DFT results

1. Cd5TeS4 (I-4m2): r²SCAN calculated Kane energy at the minimum direct band gap 2.99 eV
2. Cd2ZnO3 (Imm2): HSE calculated bandgap energy 1.27 eV
3. HfMn6Sn6 (P6/mmm): r2SCAN+DMFT at 600 K with a fixed double counting sensitivity of the electrical resistivity to a factor-of-ten decrease in the assumed scattering rate 1 %, S²σ (paramagnetic, DMFT, T = 600 K) 0.0 μW/(cm K²), electronic thermal conductivity at 600 K from DMFT 7.03 W/m·K
4. ZnBe2S3(010) surface (Fdd2): r²SCAN specific surface energy 0.62 J m-2
5. Mo2CrIr5 (Amm2): r²SCAN largest atom-resolved magnetic moment 2.17 μ_B, volume magnetization μ_0M 0.00 T, unsigned degree of spin polarisation at E_F 0.00 %, energy gain of the FM state over the most stable alternative spin configuration -85 meV per magnetic atom
6. Ca3V2O7 (Cmc2_1): harmonic phonons in HSE06 (with PBEsol+U's Born charges) HSE06 rms displacement of O along one axis at 298 K 0.084 Å, O-projected mean phonon frequency ⟨ω⟩ from HSE06 412 cm^-1
7. In2Te2Se (Cc): r²SCAN enthalpy of formation -0.53 eV/atom
8. CaCu3O4 (Pm-3n): r2SCAN+U (remark: without scattering by spins) r2SCAN+U phonon thermal conductivity in the a direction at 300 K from Boltzmann transport theory 17.40 W/m·K, lattice thermal conductivity along the b axis at 300 K (BTE, r2SCAN+U) 17.40 W/m·K, lattice thermal conductivity along the c axis at 300 K (BTE, r2SCAN+U) 17.40 W/m·K, largest principal value of the r2SCAN+U BTE lattice thermal conductivity tensor at 300 K 17.40 W/m·K, average lattice thermal conductivity of the isotopically pure crystal at 300 K (BTE, r2SCAN+U) 17.88 W/m·K
9. Ca2FeO4 (Cmce): r2SCAN+U enthalpy of formation -2.53 eV/atom
10. Dy2(CN2)NCl (Cmmm): HSE (remark: 4f levels left out) calculated smallest direct band-gap energy E_g,dir 3.73 eV, calculated fundamental gap including spin–orbit effects 2.86 eV
11. CaAgSn (Pnma): r²SCAN current spin polarization P (majority minus minority) 0.00 %, minimum plasma energy ħω_p over all directions 3.28 eV, max. eigenvalue of the ω_p tensor 4.33 eV, ρλ figure of merit 20.8 10⁻¹⁶ Ω m², minimum ρλ over the transport axes 16.0 10⁻¹⁶ Ω m², ρ × λ (worst-case axis) 26.1 10⁻¹⁶ Ω m²
12. Zn2TeSe (I-42d): PBEsol, with HSE06's band energies percentage of n-type resistivity due to acoustic-phonon scattering, rounded to the nearest 5% 5 %, electron momentum relaxation time 75 fs, electron mobility along the highest-mobility axis (full matrix elements) 1000 cm² V⁻¹ s⁻¹, magnitude of the thermoelectric power α for electron doping of 10¹⁸ cm⁻³ within that model 200 μV/K, conduction-band density-of-states mass from the HSE06 band structure 0.12 m_e, acoustic-phonon share of the inverse hole mobility 1/μ_h (nearest 5%) 5 %